{"formula": "Si-I", "case": "fluorine in an interstitial position adjacent to gold on a lattice site, charge 0, spin 1, about Cs symmetry, nucleus: Si with 4 Si at 2.36 Å, 3.71 Å from the atom with the most spin, mean of 4 alike", "xc": "r2SCAN on HSE06 geometries", "remark": "the ground state is unsure; the isotropic part lacks core polarization", "isotropic ²⁹Si hyperfine coupling a [MHz]": -9.64, "axial ²⁹Si hyperfine coupling b (A∥ = a + 2b) [MHz]": -1.43}